At the DFT-r2SCAN level, a neutral vacant hafnium site (VHf) in tetragonal Hf2RuZn (P4/mmm) (calculated in a cell of 32 atoms) shows a density of states within about 0.4 eV of the Fermi level of 0.437 states/eV per atom.
According to DFT-r2SCAN, a manganese-on-chromium substitution (MnCr) in tetragonal B2CrTa2 (P4/mbm) (sublattice concentration 1/6) has a density of states within about 0.4 eV of the Fermi level of 0.270 states/eV per atom.
According to vdW-DF, a neutral vacant sulfur site (VS) (site 7 of 8) in monoclinic Nb3S8W (Cm) (calculated in a cell of 36 atoms) has a density of states within about 0.4 eV of the Fermi level of 0.524 states/eV per atom.
According to SG4, monoclinic Pd4YZn8 (C2/m) has a density of states within about 0.4 eV of the Fermi level of 0.442 states/eV per atom.
At the DFT-r2SCAN level, a cobalt-on-nickel substitution (CoNi) in orthorhombic LaN4NiZr2 (Cmcm) (sublattice concentration 1/4) shows a density of states within about 0.4 eV of the Fermi level of 0.286 states/eV per atom, a spin polarisation near the Fermi level of -37.26 %, a net spin moment of the cell of 4.574 μB and a largest spin moment on one atom of 1.924 μB.
At the DFT (LDA) level, CGaNb2 MAX phase shows a density of states within about 0.4 eV of the Fermi level of 0.411 states/eV per atom.
At the HISS level, tetragonal GaHf3Ru2 (P4/mmm) shows a density of states within about 0.4 eV of the Fermi level of 0.449 states/eV per atom.
According to AM05, hexagonal AlB8Nb2Ta (P6/mmm) has a density of states within about 0.4 eV of the Fermi level of 0.249 states/eV per atom.